{"compound": "Au3GaAl2", "space_group": "P2_1/m", "system": "neutral Al self-interstitial (Al_i), 24-atom host supercell, chemical potentials taken from the elemental phases", "method": "r²SCAN", "ΔEf [eV]": 1.4}
{"compound": "In8N7As", "space_group": "Pm", "system": "neutral vacancy on the N sublattice (V_N) (site 2 of 7), 32-atom host supercell, chemical potentials taken from the elemental phases", "method": "MACE-MPA-0 (machine-learned potential)", "ΔEf [eV]": 1.2}
{"compound": "PtZn2Al", "space_group": "P6_3/mmc", "system": "neutral Pt antisite on the Zn site (Pt_Zn), 32-atom host supercell, chemical potentials taken from the elemental phases", "method": "vdW-DF-cx", "remark": "doubtful: it includes the strain energy of another functional's geometry", "ΔEf [eV]": -0.4}
{"compound": "Pd2AgZn", "space_group": "Fm-3m", "system": "neutral vacancy on the Zn sublattice (V_Zn), 32-atom host supercell, chemical potentials taken from the elemental phases", "method": "HSE06", "remark": "doubtful: it includes the strain energy of another functional's geometry", "ΔEf [eV]": 2.5}
{"compound": "Mn2Cl2BrI", "space_group": "Cm", "system": "neutral vacancy on the Cl sublattice (V_Cl) (site 1 of 2), 24-atom host supercell, chemical potentials taken from the elemental phases", "method": "HSE06", "remark": "doubtful: it includes the strain energy of another functional's geometry", "ΔEf [eV]": 4.3}
{"compound": "YIrInGa4", "space_group": "P4/mmm", "system": "neutral vacancy on the Ir sublattice (V_Ir), 28-atom host supercell, chemical potentials taken from the elemental phases", "method": "r2SCAN+D3(BJ)+SOC", "remark": "doubtful: it includes the strain energy of another functional's geometry", "ΔEf [eV]": 2.9}
{"compound": "In6NAs5", "space_group": "P3m1", "system": "neutral In antisite on the As site (In_As) (site 5 of 5), 36-atom host supercell, chemical potentials taken from the elemental phases", "method": "LDA", "remark": "doubtful: it includes the strain energy of another functional's geometry", "ΔEf [eV]": 1.8}
{"compound": "MgPtAl", "space_group": "Pnma", "system": "neutral vacancy on the Pt sublattice (V_Pt), 24-atom host supercell, chemical potentials taken from the elemental phases", "method": "HSE06", "remark": "doubtful: it includes the strain energy of another functional's geometry", "ΔEf [eV]": 3.2}
{"compound": "Co5Al", "space_group": "P-62m", "system": "neutral Co vacancy (next to 2 Al and 10 Co), 36-atom cell, Al-rich", "method": "PBEsol", "ΔEf [eV]": 1.6}
{"compound": "Zr4InN", "space_group": "P2/m", "system": "neutral Zr interstitial, 24-atom cell, from the pure elements", "method": "HSE06", "remark": "doubtful: it includes the strain energy of another functional's geometry", "ΔEf [eV]": 5.2}
{"compound": "LaNi6Cu6", "space_group": "C2/m", "system": "neutral vacancy on the Cu sublattice (V_Cu) (site 3 of 3), 26-atom host supercell, chemical potentials taken from the elemental phases", "method": "SevenNet-l3i5 (machine-learned potential)", "ΔEf [eV]": 1.0}
{"compound": "TcCl3", "space_group": "C2/m", "system": "neutral Cl interstitial, 32-atom cell, Cl-rich", "method": "rVV10", "ΔEf [eV]": 1.5}
{"compound": "Y2Ni2O7", "space_group": "Fd-3m", "system": "neutral O vacancy (next to 4 Y), 44-atom cell, from the pure elements", "method": "r²SCAN", "ΔEf [eV]": 5.0}
{"compound": "Sb3AsS6", "system": "neutral As-on-Sb antisite (3-fold site) in a sheet, 40-atom cell, from the pure elements", "method": "PET-OMat-S (machine-learned potential)", "ΔEf [eV]": 0.3}
{"compound": "Ga5Al3Se4S4", "space_group": "P3m1", "system": "neutral Al antisite on the Ga site (Al_Ga) (site 2 of 5), 48-atom host supercell, chemical potentials taken from the elemental phases", "method": "LDA", "remark": "doubtful: it includes the strain energy of another functional's geometry", "ΔEf [eV]": -0.3}
{"compound": "Hf4C3S", "space_group": "P6_3/mmc", "system": "neutral vacancy on the C sublattice (V_C) (site 1 of 2), 48-atom host supercell, chemical potentials taken from the elemental phases", "method": "r²SCAN", "ΔEf [eV]": 2.0}
{"compound": "GaAl7As4Sb4", "space_group": "R3m", "system": "neutral Al antisite on the As site (Al_As) (site 4 of 4), 48-atom host supercell, chemical potentials taken from the elemental phases", "method": "SOGGA", "remark": "doubtful: it includes the strain energy of another functional's geometry", "ΔEf [eV]": 3.2}
{"compound": "Cd4Zn3S6Se", "space_group": "R3m", "system": "neutral Se antisite on the S site (Se_S) (site 1 of 6), 42-atom host supercell, chemical potentials taken from the elemental phases", "method": "GAM", "remark": "doubtful: it includes the strain energy of another functional's geometry", "ΔEf [eV]": 0.4}
{"compound": "PtGaSi", "space_group": "P4/nmm", "system": "neutral Si vacancy, 24-atom cell, from the pure elements", "method": "PET-MAD-S 1.6 (machine-learned potential)", "ΔEf [eV]": 1.0}
{"compound": "Ta2Nb2As5P3", "space_group": "Cm", "system": "neutral As antisite on the P site (As_P) (next to 3 As, 2 Nb and 1 Ta), 36-atom host supercell, chemical potentials taken from the elemental phases", "method": "HSE06", "remark": "doubtful: it includes the strain energy of another functional's geometry", "ΔEf [eV]": 0.2}
{"compound": "Zn3PBrI2", "space_group": "Pm", "system": "neutral vacancy on the I sublattice (V_I) (2-fold site), 28-atom host supercell, chemical potentials taken from the elemental phases", "method": "PBEsol", "ΔEf [eV]": 3.0}
{"compound": "La4GeAsS2", "space_group": "P2/m", "system": "neutral Ge antisite on the S site (Ge_S) (site 1 of 2), 32-atom host supercell, chemical potentials taken from the elemental phases", "method": "HSE06", "remark": "doubtful: it includes the strain energy of another functional's geometry", "ΔEf [eV]": 3.2}
{"compound": "Cs3SO4F", "space_group": "P-43m", "system": "neutral vacancy on the O sublattice (V_O), 36-atom host supercell, chemical potentials taken from the elemental phases", "method": "HSE06", "remark": "doubtful: it includes the strain energy of another functional's geometry", "ΔEf [eV]": 3.4}
{"compound": "In3Ga2Al3As8", "space_group": "P222", "system": "neutral vacancy on the As sublattice (V_As) (next to 2 Al, 1 Ga and 1 In), 32-atom host supercell, chemical potentials taken from the elemental phases", "method": "r²SCAN", "ΔEf [eV]": 3.5}